With r2SCAN+rVV10, we obtain for TiCl4/Cl/Si0.5Ge0.5(100)-(2×1) with 1 ML Cl, i.e. one Cl per surface dimer atom (associative (non-dissociative) adsorption at 0.82 nm⁻²) (remark: one random arrangement of the alloy) a minimum nonbonded Ti(ads)···Cl(surf) distance of 3.72 Å and a largest adsorption-induced change in Ti-Cl bond length of 0.006 Å.